* monoclinic HfO₂ in No. 14, F incorporated on the O sublattice paired with the H interstitial, charge +1, spin 1/2, on the O site with 3 Hf at a mean 2.08 Å, about C1 symmetry, nucleus: Hf with 7 O at 2.03 to 2.29 Å, 3.53 Å from the atom with the most spin: HSE06 (remark: hardly checked against measurements for such a metal; this charge is never the stable one; the orbital term is left out, and may be large; the isotropic part lacks core polarization) isotropic component of the ¹⁷⁷Hf hyperfine tensor 14.5 MHz, ¹⁷⁷Hf dipolar HFC A_dip (A∥ = A_iso + 2A_dip) -0.41 MHz